Cs3SbO3 (P213, cubic)
functional: hybrid DFT (HSE06)
computed minimum vertical gap between the valence and conduction bands: 4.29 eV

RhPdIn2 (Fm-3m, cubic)
functional: r2SCAN+rVV10
bulk elastic modulus: 160 GPa

Li5Mg2Cd2ZnTe5Br5 (Pmn21)
functional: DFT (r2SCAN)
computed VBM–CBM gap: 1.74 eV

AlMo3Si2ON8H3(001) (Cm, monoclinic)
functional: r2SCAN+D4
remark: may be polar
surface energy per unit area: 0.65 J/m^2

HfBeSi (P63/mmc, hexagonal)
functional: DFT (r2SCAN)
bulk elastic modulus: 153 GPa

MgAuCd(210) (F-43m, cubic)
functional: DFT (PBEsol)
surface energy per unit area: 0.78 J/m^2

CsAlSe2(010) (C2/c, monoclinic)
functional: DFT (r2SCAN)
surface energy per unit area: 0.10 J/m^2

In(OH)S (Cmc21), (010) surface
functional: r2SCAN+rVV10
semilocal IP: 5.07 eV
electron affinity (semilocal DFT): 3.78 eV

Li6MgTe4(01-15) (R-3m, rhombohedral)
functional: r2SCAN+rVV10
electron affinity (semilocal DFT): 1.91 eV
semilocal IP: 4.60 eV

SnTa2O6 (C2)
functional: DFT (r2SCAN)
computed minimum vertical gap between the valence and conduction bands: 2.73 eV

Tl4MoO5(110) (P213, cubic)
functional: DFT (r2SCAN)
surface energy per unit area: 0.11 J/m^2

MgSc6C2O6 (Cmcm, orthorhombic)
functional: DFT (r2SCAN)
enthalpy of formation: -2.73 eV/atom